Calculated properties

Within r2SCAN, a neutral vacant N site (Va(N)) in Hf4NbN4 (I4/m) is found to have a change in total supercell magnetisation on introducing a vacancy of 0.00 Bohr magnetons.

YZr2Ga (Cmcm) was studied in r²SCAN+rVV10, where its atomic volume equals 23.4 Å³/atom.

Within r²SCAN+rVV10, Ba9In4 (I4/m) is found to have an E_f of -0.41 eV per atom.

BaSnSb2 (I4/mcm) was studied in r²SCAN+rVV10, where its theoretical density equals 6.20 g/cm³, its energy relative to competing phases equals 7 meV per atom, its crystal binding energy relative to isolated atoms equals 3.49 eV per atom and its Fermi-level density of states equals 0.15 per eV per atom.

Mg2ZnSeS2 (Cmc21) was studied in r2SCAN, where its E_f equals -1.37 eV per atom.

Within r2SCAN, Zr5C3As2 (R-3m) is found to have a shear modulus of 114 GPa and a Young's modulus of 283 GPa.

Within r2SCAN, a Hf4CN3(01-18) slab (R-3m) is found to have a r2SCAN molecular adsorption energy of H2 of -0.13 eV.

Within r2SCAN, Dy4Pd3AgBi4 (P-43m) is found to have a theoretical density of 10.51 g/cm³, an energy relative to competing phases of 83 meV per atom and a Fermi-level density of states of 0.29 per eV per atom.

Within r2SCAN, Hf3FeN (Cmcm) is found to have an atomic volume of 15.5 Å³/atom.

a BaYCuS3(010) slab (Cmcm) was studied in RPBE (remark: on (010), C nearest to Ba, O to Ba and S), where its RPBE dissociative adsorption energy of CO2 (adjacent fragments) equals 1.93 eV.

Within r2SCAN, Ca2Ni3O8 (C2/m) is found to have an atomic volume of 11.0 Å³/atom.

SiS (Cmcm) was studied in r²SCAN+D4, where its vacuum level difference across the freestanding monolayer equals 0.00 eV.